Computed values

Compound	Space group	System	Functional	Result
cubic B$_{6}$Co$_{21}$Ge$_{2}$(110) surface	Fm-3m, No. 225	5 Co termination above 2 B and, on the other side, Co$_{7}$Ge$_{2}$B$_{2}$ termination above 5 Co	DFT (r2SCAN)	surface energy γ̄ (mean of top and bottom surfaces) 2.47 J m⁻²; azimuthally averaged mean surface stress (tensile > 0) 1.6 N/m
rhombohedral holmium aluminium borate(11-23) surface	R32, No. 155	3 O termination above B and, on the other side, O termination above 2 O, O and Ho	DFT (r2SCAN)	surface energy γ̄ (mean of top and bottom surfaces) 1.30 J m⁻²; offset of occupied surface levels above the VB edge 1.27 eV; empty surface state depth below E$_{C}$ 0.93 eV; azimuthally averaged mean surface stress (tensile > 0) 1.7 N/m
orthorhombic Cr$_{8}$P$_{5}$(031) surface	Amm2, No. 38	P termination above Cr and, on the other side, Cr termination above Cr and P	DFT (r2SCAN)	surface energy γ̄ (mean of top and bottom surfaces) 1.49 J m⁻²; azimuthally averaged mean surface stress (tensile > 0) 0.0 N/m
A15 trichromium silicide(100) surface	-	Cr$_{2}$Si termination above Cr and, on the other side, Cr termination above Cr$_{2}$Si	DFT (r2SCAN)	surface energy γ̄ (mean of top and bottom surfaces) 2.37 J m⁻²; azimuthally averaged mean surface stress (tensile > 0) -1.8 N/m